At the r2SCAN with HSE06 band edges level, a Na antisite on the Sb site in NaBa4Sb3O12 in Im-3m shows a unpaired electrons (charge +1) of 3, a unpaired electrons (charge 0) of 0.00, a unpaired electrons (charge -1) of 1, a unpaired electrons (charge -2) of 2, a unpaired electrons (charge -3) of 1 and a unpaired electrons (charge -4) of 0.00.
At the r2SCAN with HSE06 band edges level, a Ru vacancy in Hf2RuPdBi2 in I-42d (in the growth limit that most favours this defect) shows a formation energy with Fermi level at valence band top (charge +2) of 0.27 eV, a formation energy with Fermi level at valence band top (charge +1) of 0.81 eV and a formation energy with Fermi level at valence band top (charge 0) of 1.35 eV.